First-principles data

DFT-PBEsol gives TaSi [Cmmm, orthorhombic] a density of states within about 0.2 eV of the Fermi level of 0.407 states/eV per atom and a mean Fermi velocity of 8.332 10⁵ m/s.
DFT-PBE gives a 2D slab of TaMoSe4 a work function of 5.55 eV.